First-principles data

Cu2ZnGeSTe3 (Cm), (001) plane strained biaxially by -2.4%
functional: DFT-r2SCAN
volume: 24 Å³/atom

CuClI (P-1)
functional: rev-vdW-DF2
volume: 26 Å³/atom

Ti2RuRhCo2Al2 (P-4m2)
functional: DFT-PBEsol
volume: 13 Å³/atom

MgSc2GeN4 (I-42m), -1.5% axial strain in the [100] direction
functional: MACE-MPA-0 (machine-learned potential)
volume: 14 Å³/atom